When the etch step *Ga + *AsH2 + HCl(g) → *Ga-Cl + AsH3(g) (HCl turning AsH2 into AsH3; once the site has reacted with 1 HCl) on GaAs(110), with one OH on each top Ga and one H on each top As (1.35 nm² cell) is calculated with r²SCAN+rVV10 (remark: a surface atom is also pulled from its site; the surface is metastable, as it has a lower form), the length of the new Ga-Cl bond in the product is 2.18 Å.